Calculated properties

r2SCAN on r2SCAN+rVV10 geometries run on α-cristobalite SiO2(101) with 4.9 single silanols per nm², O atom (in C4H10InO3; bonded to 2 O) of the adsorbed product of the step O-InEt2* + O3 → O-InEt(OOOEt)* (earlier: InEt3 binds at O-H and loses Et as C2H6), coverage 0.61 per nm² (remark: the product may have lower forms) finished: ground-state q_Bader(O) = -0.07 e, atoms-in-molecules (AIM) charge on O with the core vacancy present and its charge counted = 0.02 e, increase in the adsorbate's Bader electron population with the core hole (an overestimate of the charge transfer) = 0.13
r2SCAN+rVV10 run on antipolar orthorhombic (Pbca) HfO2 with La on 6.25% of the cation sites and H on 3.12% of the anion sites, stress-free, one quasi-random Hf30La2O62H2 cell finished: effective CN of H = 2.9, average bond length l_av of H = 2.093 Å
PBEsol on rescaled r2SCAN geometries run on zirconium(III) nitride (ZrN) (Fm3̄m, No. 225), O interstitial, 1 bar O₂ atmosphere, in the absence of compound formation (remark: not checked against measurements) finished: log10 of the oxygen solubility (atoms per host atom) at 400 °C = -2.6, log10 of the oxygen solubility (atoms per host atom) at 800 °C = -3.5
DD-PBE0 on HSE06 geometries run on baddeleyite (zirconium(IV) oxide), F interstitial complexed with F on the O site, charge +1, spin 1/2, on the O site with 3 Zr at a mean 2.09 Å, about C1 symmetry, nucleus: Zr with 6 O at 2.05 to 2.29 Å and 2 F at 2.25 to 2.30 Å, 2.29 Å from the atom with the most spin (remark: the isotropic part lacks core polarization) finished: axial hyperfine parameter b of ⁹¹Zr (defined by A∥ = a + 2b) = 0.35 MHz